Computed values

the Ag_Ru defect 0.3 Å below the Ru(10-11) surface was studied in rev-vdW-DF2, where its height of Ag above the clean surface's top atoms equals 0.13 Å, its displacement of Ag from the lattice site equals 0.44 Å, its distance from Ag to the nearest Ru equals 2.67 Å, its Bader charge of Ag equals -0.12 e and its largest displacement of a host atom equals 0.10 Å.